| formula | space group | system | method | result | observed |
|---|---|---|---|---|---|
| MgZn2Se3 | I-4m2, tetragonal | - | PBEsol | lowest zone-center optical phonon frequency (negative if imaginary) 65.21 cm^-1; direction-averaged optical dielectric constant 6.395; directionally averaged long-wavelength refractive index 2.529 | - |
| antifluorite Mg2Ge | Fm-3m | on the lattice of Mg2Si | PBEsol | lowest zone-center optical phonon frequency (negative if imaginary) 223.4 cm^-1 | - |
| Ni3AgPb2Bi | Cm, monoclinic | - | MACE-MPA-0 (machine-learned potential) | lowest zone-center optical phonon frequency (negative if imaginary) 53.25 cm^-1 | - |
| Co3Zn | R-3m, rhombohedral | - | PET-OMat-S (machine-learned potential) | lowest zone-center optical phonon frequency (negative if imaginary) 89.00 cm^-1 | - |
| Nb2RuCu3 | P63/mmc, hexagonal | - | HSE06 | lowest zone-center optical phonon frequency (negative if imaginary) 73.23 cm^-1 | - |
| Ta4Cr2C3 | P3m1, trigonal | - | HSE06 | lowest zone-center optical phonon frequency (negative if imaginary) 55.10 cm^-1 | - |
| Ni5In3 | Cmmm | - | PBEsol | lowest zone-center optical phonon frequency (negative if imaginary) 74.44 cm^-1 | - |
| C13H12N2O2 | P-1, triclinic | under an applied pressure of 1 GPa | rVV10 | lowest zone-center optical phonon frequency (negative if imaginary) 56.36 cm^-1 | - |
| Pd3CoPtNi7 | Pmm2, orthorhombic | - | EAM (force field) | lowest zone-center optical phonon frequency (negative if imaginary) 76.78 cm^-1 | - |
| ordered W0.5Mo0.5Pt | Cmmm, orthorhombic | - | EAM (force field) | lowest zone-center optical phonon frequency (negative if imaginary) -27.41 cm^-1 | - |
| Pt2RhCo4Ni | P4/mmm, tetragonal | - | r2SCAN | lowest zone-center optical phonon frequency (negative if imaginary) 86.57 cm^-1 | - |
| WPt4Ni3 | I4/mmm, tetragonal | - | PBEsol | lowest zone-center optical phonon frequency (negative if imaginary) 83.23 cm^-1 | - |
| Cs2PdIClBr2 | Pm, monoclinic | - | PET-OMat-S (machine-learned potential) | lowest zone-center optical phonon frequency (negative if imaginary) 38.12 cm^-1 | - |
| Bi8Te3 | R-3m, rhombohedral | - | SevenNet-0+D3(BJ) (machine-learned potential) | lowest zone-center optical phonon frequency (negative if imaginary) 21.80 cm^-1 | - |
| ScTi2As | Cmcm, orthorhombic | - | MACE-MPA-0 (machine-learned potential) | lowest zone-center optical phonon frequency (negative if imaginary) 100.9 cm^-1 | - |
| MgNi4Ga3 | R-3m, rhombohedral | - | PET-OMat-S (machine-learned potential) | lowest zone-center optical phonon frequency (negative if imaginary) 67.53 cm^-1 | - |
| BiAlPAs | Pmm2, orthorhombic | - | MACE-MPA-0 (machine-learned potential) | lowest zone-center optical phonon frequency (negative if imaginary) -32.20 cm^-1 | - |
| ordered W1.5Mo0.5CuGa5 | P4/mmm, tetragonal | - | PET-OMat-S (machine-learned potential) | lowest zone-center optical phonon frequency (negative if imaginary) 44.78 cm^-1 | - |
| Ti2VAu | P42/mmc | - | HSE06 | lowest zone-center optical phonon frequency (negative if imaginary) 102.3 cm^-1 | - |
| CO2 (carbon dioxide) | P21/c, monoclinic | - | r2SCAN | lowest zone-center optical phonon frequency (negative if imaginary) 65.72 cm^-1; direction-averaged optical dielectric constant 2.873; directionally averaged long-wavelength refractive index 1.695 | CO2 (cubic): refractive index 1.4 (at 589 nm, solid CO2) |
| YAuOS | Cmme, orthorhombic | - | SevenNet-0 (machine-learned potential) | lowest zone-center optical phonon frequency (negative if imaginary) 26.04 cm^-1 | - |
| MgW2O6 | P-31m | - | PET-OMAD-S (machine-learned potential) | lowest zone-center optical phonon frequency (negative if imaginary) -298.1 cm^-1 | - |
| Ba2AuNiSb2 | P-6m2, hexagonal | - | MACE-MPA-0 (machine-learned potential) | lowest zone-center optical phonon frequency (negative if imaginary) 34.90 cm^-1 | - |
| Mo2Ir3Co3 | Pm | - | PET-OMat-S (machine-learned potential) | lowest zone-center optical phonon frequency (negative if imaginary) 91.31 cm^-1 | - |